Simulation summary

We ran DFT (r2SCAN) on Ti9V2Co2NiC11 (#123) and found that its K0 is 249 GPa.
We ran DFT (r2SCAN) on ScMnC2 (#194) and found that its G-modulus is 128 GPa and its elastic modulus (E) is 309 GPa.
We ran DFT (r2SCAN) on Cd4Nb2O9 (#165) and found that its total magnetic moment per atom is 0.00 μB/atom.
When V3MnC2 (#7) is calculated with DFT (r2SCAN), the total magnetic moment per atom is 0.31 μB/atom.